DFT results

formula & symmetry & case & theory & remark & result \\
\hline
Ag$_2$CdSe$_4$ & I4$_1$/a & at a pressure of 6 GPa & r²SCAN+rVV10 & - & volume 21 Å³/atom \\
PbO$_2$ & P4$_2$/mnm & cell parameters taken from SnO$_2$ & HSE06 hybrid DFT & - & computed smallest direct gap 1.664 eV \\
BaMg$_2$Zn$_2$ & Cmmm & - & HSE12s & doubtful & density of states within about 0.2 eV of the Fermi level 0.485 states/eV per atom \\
Ag$_2$AsS$_3$ & Imm2 & - & r2SCAN meta-GGA & - & volume 22 Å³/atom \\
In$_3$Al$_3$P$_5$Bi & Cm & - & PET-OMat-S (machine-learned potential) & - & volume 25 Å³/atom \\
BaLuTe$_2$ & P4/mmm & cell parameters taken from BaLaTe$_2$ & r2SCAN meta-GGA & - & density of states within about 0.2 eV of the Fermi level 0.594 states/eV per atom; mean Fermi velocity 5.340 10⁵ m/s; Drude plasma energy (mean over directions) 3.667 eV; Drude plasma energy (in the basal plane) 3.696 eV; Drude plasma energy (along c) 3.607 eV; resistivity times mean free path, ρλ (mean over directions) 21.72 10⁻¹⁶ Ω m² \\
orthorhombic LaGaO3 & Pnma & +4.5% shear strain between [001] and [010] & DFT (PBEsol) & without LO-TO splitting & top optical phonon 682 cm-1 \\
TiNbAgAl$_5$ & P4/mmm & - & DFT-LDA & doubtful: it includes the strain energy of another functional's geometry & energy of formation -0.2 eV/atom \\